Compound & Symmetry & Theory & Result \\
\hline
Y3PdAg2 & P4/mmm & PBEsol+DMFT & largest persistent d-electron local moment in the paramagnet 0.020 μ_B; maximum equal-time d-shell moment 0.744 μ_B; quasiparticle mass renormalisation 1.002 \\
In$_{4}$N$_{3}$Sb & Pmm2 & PBEsol & N(E) within ~0.2 eV of E$_{F}$ 0.173 states/eV per atom \\